{"formula": "thermal-mode ALD Ir on Ir(111) (precursor: Ir(CH2CHCH2)3, co-reactant: N2O)", "case": "doses: 10 Pa for 2 s then 100 Pa for 10 s, with 5 s purges", "xc": "a mean-field microkinetic model on rev-vdW-DF2 (worse than guessing on published processes)", "remark": "this model missed its lab check; the precursor already loosens a ligand as it lands; the model has no sink for the precursor's carbon, so any that stays limits growth; etching; that may be false, as this functional puts deposition too far uphill; the outcome rests on a by-product's vapour pressure, which is very unsure; etching may be this functional's error", "net Ir growth per cycle (400 °C) [atoms/nm²]": -0.56}